DFT results

crystal & symmetry & functional & static ε$_{r}$ \\
\hline
NaBrF$_{2}$ & P6$_{3}$/mmc & DFT (r2SCAN) & 6.3 \\